PET-MAD-S 1.6 (machine-learned potential) run on hexagonal In3Sb2Te [P6_3/mmc, No. 194] finished: bulk elastic modulus = 49 GPa
r2SCAN run on γ-FeSi2 finished: bulk elastic modulus = 191 GPa [experiment: FeSi2 (Cmce): bulk modulus = 243.5 GPa]
HSE06 run on cubic AgZn5 [F-43m, No. 216] finished: bulk elastic modulus = 78 GPa
MACE-MPA-0 (machine-learned potential) run on TaW5Re [Fmm2] finished: bulk elastic modulus = 346 GPa